First-principles data

| formula | case | functional | remark | C_Q (e²qQ/h) of ⁶⁷Zn [MHz] |
|---|---|---|---|---|
| amorphous InGaZnO4 with a low mass density of 5.24 g cm⁻³ | Zn atom (bonded to 3 O; to 4 O without the defect; 2.99 Å from the defect) at an O vacancy holding one H (charge -1; as H on metal; the missing O was bonded to 2 Ga and 1 Zn; nearest metals Ga at 1.7 Å, Ga at 1.8 Å, Zn at 3.1 Å, Zn at 3.3 Å and In at 3.4 Å) | LAK on r2SCAN geometries | such values missed their lab check; a learned potential made the glass; metals trap two of the electrons, and in HSE06 such forms are almost never as stable as charge +1 | 56.5 |